Simulation summary

Nb2V2GeSi [P4mm] by MACE-MPA-0 (machine-learned potential) (remark: without LO-TO splitting) -> top zone-centre optical mode 328 cm^-1